DFT results

trigonal NaLiMgS₂ (P3m1, no. 156) by MS1 (remark: doubtful) -> harmonic mean of the directional hole effective masses 1.138 m₀
AlBNP (P3m1), -1% uniaxial strain along [1-100] by DD-PBE0 -> calculated smallest valence-to-conduction band gap at the same k-point 2.151 eV
Zr3TiO8 (P-43m), -0.8% biaxial strain in the (001) plane by SevenNet-l3i5 (machine-learned potential) -> E_strain 1.588 meV per atom, mean biaxial stress (tension positive) -2.828 GPa
trigonal Zn₆S₂Se₃Te (P3m1, no. 156) by PBE0 -> calculated band gap 2.00 eV
BaCaAu2P2 (P-3m1) by DFT (PBEsol) -> formation energy from the elements -0.93 eV atom⁻¹
tetragonal MgZnGeSiP₄ (I-4, no. 82) by HSE06 hybrid DFT (remark: doubtful: it includes the strain energy of another functional's geometry) -> ΔH_mix relative to Zn₂GeSiP₄ (I-4) and Mg₂GeSiP₄ (I-4) 13.76 meV per atom
tetragonal Cs₂HgSiSe₄ (I-4, no. 82) by PET-OMAD-S (machine-learned potential) -> isotropic shear modulus μ (Hill approximation) 6.71 GPa, Hill-averaged Young's modulus 18.29 GPa, elastic modulus C11 41.79 GPa, elastic modulus C12 28.09 GPa, elastic modulus C13 14.41 GPa, elastic modulus C33 22.49 GPa
Pt5Au (Cmmm) by DFT (PBEsol) (remark: without LO-TO splitting) -> top zone-centre optical mode 188 cm^-1